Computed values

Ba2 Cl1 F2 I1 (P4mm, no. 99), -0.5% uniaxial strain along [110] by DFT-LDA => E_strain 0.120 meV/atom, uniaxial normal stress (compression negative) -0.311 GPa
Zr3Te2S (R32), -0.8% biaxial strain in the (0001) plane by BLYP => E_strain 1.238 meV/atom, mean in-plane stress σ∥ (positive = tensile) -1.064 GPa